First-principles data

We ran transition-state theory on optB88-vdW//r²SCAN+rVV10 (no better than guessing on published processes) on the initial uptake of SiH4 with no inhibitor on Cl-terminated Si(100)-(2×1) (one Cl per dimer atom) vs. a-SiO₂ (4.1 OH/nm²) (precursor pressure of 10 Pa) (remark: r2SCAN+rVV10 missed its lab check on sticking probabilities; first steps on ideal surfaces, not a film's selectivity; one patch of a glass that a learned potential made; the limits are for a further step that takes 1 s or no time; the slab has a lower form; this approach missed its lab check on selectivity) and found that its log10(uptake rate on Cl-terminated Si / uptake rate on SiO₂) at 400 °C (lower bound) is -9.7, its log10(uptake rate on Cl-terminated Si / uptake rate on SiO₂) at 500 °C (lower bound) is -10.2, its log10(uptake rate on Cl-terminated Si / uptake rate on SiO₂) at 600 °C (lower bound) is -10.5, its upper bound on log₁₀[r_uptake(Cl-terminated Si)/r_uptake(SiO₂)] at T = 400 °C is -2.0, its upper bound on log₁₀[r_uptake(Cl-terminated Si)/r_uptake(SiO₂)] at T = 500 °C is -1.6 and its upper bound on log₁₀[r_uptake(Cl-terminated Si)/r_uptake(SiO₂)] at T = 600 °C is -1.3.